First-principles data

| formula | symmetry | method | result |
|---|---|---|---|
| Ga3 Mn1 Rh2 Ti3 | P-62m | r2SCAN | Bader partial charge averaged over Ti sites 1.26 e; Bader partial charge averaged over Mn sites -1.25 e; Bader partial charge averaged over Rh sites -1.05 e; Bader partial charge averaged over Ga sites -0.14 e |
| Ca1 Cu4 La2 Si4 | Immm | r2SCAN | E_form -0.58 eV per atom |
| Ag1 Ga2 Mg3 Y3 | P-62m | r2SCAN | dNN(Mg–Ag) 2.83 Å; dNN(Mg–Ga) 2.84 Å; dNN(Y–Ga) 3.10 Å |
| Ru2MoAl | P4/mmm | r2SCAN | absorption cross section per unit volume of a small sphere in water from 400 to 700 nm 8.4 μm²/μm³; absorption cross section per unit volume of a small sphere in water from 700 to 1350 nm 3.7 μm²/μm³ |